{"formula": "non-defect O atom near the interface of a-InGaZnO₄ with an a-SiO₂ overlayer", "case": "4.3 Å into the amorphous InGaZnO4 from interface 2, total charge +1, reaction: O-H → H on another O, sought towards the channel's middle", "xc": "HISS + transition-state theory with a kT/h prefactor", "remark": "one path at one site in one model; not checked against measurements", "log10 kf (kf in s⁻¹, ZPE-corrected) at 125 °C": 9.3, "log10 kf (kf in s⁻¹, ZPE-corrected) at 400 °C": 11.0}
{"formula": "Si dangling bond back-bonded to three O atoms near the Si(001)/SiO₂ interface, model 2", "case": "2.6 Å into the amorphous SiO2 from interface 1, total charge 0, reaction: Si-H + HCl → Si-Cl + H2", "xc": "HISS + transition-state theory with a kT/h prefactor", "remark": "one path at one site in one model; not checked against measurements", "log10 kf (kf in s⁻¹, ZPE-corrected) at 125 °C": -12.4, "log10 kf (kf in s⁻¹, ZPE-corrected) at 400 °C": -1.8, "log10 of the reverse-reaction rate per second with zero-point vibrational energy correction, 125 °C": -19.3, "log10 of the reverse-reaction rate per second with zero-point vibrational energy correction, 400 °C": -5.9}
{"formula": "near-interface Si dangling bond with three C neighbours in SiO₂ on the polar 4H-SiC surfaces", "case": "0.8 Å into the 4H-SiC from interface 1, the Si face, (0001), of 4H-SiC against SiO2, total charge 0, reaction: Si-H + HCl → Si-Cl + H2", "xc": "HSE06 + transition-state theory with a kT/h prefactor", "remark": "one path at one site in one model; not checked against measurements", "log10 kf (kf in s⁻¹, ZPE-corrected) at 125 °C": -6.0, "log10 kf (kf in s⁻¹, ZPE-corrected) at 400 °C": 2.0, "log10 of the reverse-reaction rate per second with zero-point vibrational energy correction, 125 °C": -4.0, "log10 of the reverse-reaction rate per second with zero-point vibrational energy correction, 400 °C": 3.2}
{"formula": "a Si dangling bond (backed by two O and one Si) near the interface of SiO2 on Si0.75Ge0.25(110) strained to Si", "case": "1.4 Å into the amorphous SiO2 from interface 1, total charge 0, reaction: Si• + HF → Si-F + H", "xc": "HISS + transition-state theory with a kT/h prefactor", "remark": "one path at one site in one model; not checked against measurements", "log10 kf (kf in s⁻¹, ZPE-corrected) at 125 °C": 2.2, "log10 kf (kf in s⁻¹, ZPE-corrected) at 400 °C": 6.8, "log10 of the reverse-reaction rate per second with zero-point vibrational energy correction, 125 °C": -13.7, "log10 of the reverse-reaction rate per second with zero-point vibrational energy correction, 400 °C": -2.6}